compound & case & functional & remark & result \\
\hline
the third intermediate in the aqueous cleavage of the Si-O bond of Si(OH)F2-OSi(OH)3 (a cluster model of SiO2) by H2F3⁻ & 3 further explicit waters, etchant at 1 mol/L, associative path; at this point: adduct & B3LYP-D4/C-PCM & - & Si-O bond distance (bond to the leaving group) 1.723 Å \\
P_W substitutional defect at the coincidence-site interface of tetragonal-phase WSi$_2$(110) and N-terminated TiN(111) & interfacial solute density of one atom per 0.71 nm², 4:9 surface cells in coincidence at 0.2°, TiN side strained by 1.2% and 0.4% & RPBE & not checked against measurements; an idealized interface, with no sites tried inside the TiN; the solute relaxes over 1 Å off that site & ΔE$_{seg}$ for the lowest-energy segregation site, bulk WSi$_2$ substitutional reference (negative = attractive) -4.00 eV \\
N diffusion from a deeper to a shallower site at Si/Ti-terminated TiSi(210) & axes b < c < a, the most weakly bound atom of an adsorbed layer of 10.3 N atoms/nm² (10 per cell), with the others left on the surface, from its most stable site 2.15 to 4.3 Å deep to that up to 2.15 Å deep & BEEF-vdW + harmonic transition-state theory on rescaled rev-vdW-DF2 geometries and vibrations & not checked against measurements; the layer reconstructs the surface, and other reconstructions may be lower & log₁₀ rate constant (s⁻¹) at 200 °C 0.4; log₁₀ rate constant (s⁻¹) at 300 °C 2.6; log₁₀ rate constant (s⁻¹) at 400 °C 4.1 \\
hydroxyl-covered monoclinic HfO$_2$($\bar{1}$11) with OH densities of 2.3 nm⁻² (terminal) and 2.3 nm⁻² (bridging) & N atom (in C4H12N2Sn; bonded to 2 C and Sn, and to Hf of the surface) of the adsorbed product of the step O-H* + O-Sn(NMe2)3* → (O)2Sn(NMe2)2* + HNMe2 (earlier: Sn(NMe2)4 binds at O-H and loses NMe2 as HNMe2), surface concentration Γ = 0.76 nm⁻² & r2SCAN+rVV10 & the product may have lower forms & bond length d(N-C) 1.48 Å; bond length d(N-Sn) 2.17 Å; d(N–Hf_surf) 2.43 Å; vertical position with respect to the top non-H surface atom prior to adsorption 0.6 Å \\
otherwise bare InN(10$\bar{1}$0) & reaction NH3(g) + CH3* → NH2* + CH4(g) (exchange with a surface group; the molecule's H atom bonds to the surface group's C atom, and the rest of the molecule stays on the surface) at a surface In atom, H on an adjacent N, 1.61 nm² surface cell & RPBE//r2SCAN+rVV10 & not checked against measurements; includes a rearrangement after desorption & energy cost of desorbing the gaseous product from the surface -0.41 eV \\
amorphous indium gallium zinc oxide with an atomic ratio of In:Ga:Zn = 4:2:3 & H atom (neighbours Ga at 1.58 Å (which has 3 O); nearest O at 2.52 and 2.66 Å) at an O vacancy with one H 3.4 Å away (charge -1; as H on metal; the missing O was bonded to 1 In, 1 Ga and 2 Zn; the metals nearest to the vacant site are In at 1.4 Å, In at 2.1 Å, In at 2.1 Å, Zn at 3.0 Å and Ga at 3.4 Å) & HSE06 on r2SCAN geometries & such values missed their lab check, which had only other elements; a learned potential made the glass; metals trap two of the electrons, and in HSE06 such forms are almost never as stable as charge +1 & NQCC C_Q for ²H 0.067 MHz; electric-field-gradient (EFG) asymmetry η 0.07 \\
otherwise bare InAs(110) & reaction AsH2C(CH3)3(g) + CH3* → AsHC(CH3)3* + CH4(g) (exchange with a surface group; the molecule's H atom bonds to the surface group's C atom, and the rest of the molecule stays on the surface) at a surface In atom, H on an adjacent As, 1.57 nm² surface cell & r2SCAN+rVV10 & - & d(H–C) at the TS (bond formed) 1.49 Å; transition-state interatomic distance of the As–H bond broken in the reaction 1.79 Å; transition-state interatomic distance of the In–C bond broken in the reaction 2.37 Å; lower bound on the magnitude of the imaginary frequency at the transition state 1141 cm⁻¹ \\
amorphous indium gallium zinc oxide with an atomic ratio of In:Ga:Zn = 4:1:1 & O atom (bonded to 3 In and 1 Ga; 3.34 Å from the defect) at an O vacancy holding two H (charge +2; as one H on metal and a hydroxyl; the missing O was bonded to 3 In and 1 Zn; nearest metals In at 2.1 Å, In at 2.3 Å, Zn at 2.3 Å, In at 2.6 Å and Ga at 3.3 Å) & LAK on r2SCAN geometries & such values missed their lab check; a learned potential made the glass & ¹⁷O quadrupole coupling constant (C_Q) 2.07 MHz \\
monoclinic Ga$_2$O$_3$ & Be$_{\mathrm{Ga}}$–C$_{\mathrm{O}}$, charge +3, on the Ga site with 6 O at 1.94 to 2.07 Å and the O site with 4 Ga at 1.87 to 2.07 Å, atom: Be with 4 O at 1.56 to 1.82 Å and 2 Ga at 2.53 Å, part of the defect & r2SCAN ΔSCF & such values missed their lab check, which had only other elements & Be 1s binding energy minus that of beryllium substituting for gallium in charge state -1 2.15 eV \\
Mo_Al near the a-Al$_2$O$_3$/a-InGaZnO$_4$ interface & 0.6 Å from interface 2 in a-Al$_2$O$_3$, coordinated by 4 O & hybrid DFT (HSE06) & one site in one model & total spin magnetic moment (q = +1) 2 μB; shortest bond distance from the Mo atom, to a neighbouring O, charge state +1 1.837 Å; Q(Mo) from IAO analysis, charge state +1 1.59 e; largest atomic Hirshfeld spin population, on Mo, charge state +1 1.54 μB \\
gas-phase reaction Ta(NH$_2$)Br$_4$ + NH$_3$ → Ta(NH$_2$)$_2$Br$_3$ + HBr & - & PW6B95-D3(BJ)//ωB97X-D3(BJ) & the same calculation in ωB97M-V missed its lab check on activation energies & H(TS) − ΣH(isolated starting reactants) at 298 K for step 1 of 2 on the singlet path 28.7 kJ mol⁻¹ \\
Si(100)-(2×1) with the dangling bond of every dimer atom saturated by one Cl & Ti atom (in C4H12O4Ti; bonded to 4 O, and to Cl of the surface) of reacted Ti(OMe)4 (turned into C4H12ClO4Ti (with Cl from the slab, on Si)), surface concentration Γ = 0.85 nm⁻² & PBEsol ΔSCF on r2SCAN+rVV10 geometries & its lab check passed, but had no case like this; its calibration, in a metal, may not carry over; other products may be lower; less sure, as electrons probably drifted into a level that the hole pulls down; less sure for a transition metal in a compound & Ti 2p3/2 BE (vs. E$_{vac}$ of the adsorbate-free surface, one-point calibration to experiment) 462.33 eV \\